Calculated properties

Q: What does LAK on r2SCAN geometries give for an In atom (neighbours O at 2.10, 2.11, 2.17 and 2.41 Å; nearest metal Zn at 2.98 Å; 2.06 Å from the defect) with the most spin in its sphere at an O vacancy (charge +1; the missing O was bonded to 2 In and 1 Ga; nearest metals In at 2.1 Å, In at 2.2 Å, Ga at 3.0 Å, In at 3.2 Å and Ga at 3.5 Å) in InGaZnO$_{4}$ (amorphous) (remark: a learned potential made the glass; it may ionize in a larger cell; this form is never the stable one in HSE06)?
A: The net s spin on the atom (in its PAW sphere) is 0.156 electrons, the net p spin on the atom (in its PAW sphere) is 0.081 electrons and the net d spin on the atom (in its PAW sphere) is -0.006 electrons.